Calculated properties

Crystal & Symmetry & Functional & Resistivity times mean free path along worst axis [×10⁻¹⁶ Ω m²] \\
\hline
Ba2InBi4 & I4/mmm & r²SCAN+rVV10 & 96.9 \\
orthorhombic YSc₂Pt & Cmcm & r²SCAN & 26.7 \\